VSc2AsO8 (space group Amm2, no. 38), (001)-plane biaxial strain: +0.75%; GW (G0W0 from PBEsol); calculated bandgap energy 5.64 eV
Mo2NbSe4Te2 (space group P3m1, no. 156); HSE; calculated bandgap energy 0.00 eV
AgInS (space group R-3m, no. 166); GGA-PBEsol; calculated bandgap energy 0.00 eV
Bi2AgPd9 (space group P4/mmm, no. 123), under an applied pressure of 6 GPa; HSE; calculated bandgap energy 0.00 eV